First-principles data

At the r²SCAN with semicore states level, an O atom (bonded to 3 In and 1 Zn at 2.05 to 2.21 Å) in amorphous InGaZnO4 (quenched structure 5, no defects) (remark: such values missed their lab check; a learned potential made the glass) shows an electric quadrupole coupling constant C_Q of the O-17 nucleus of 1.88 MHz.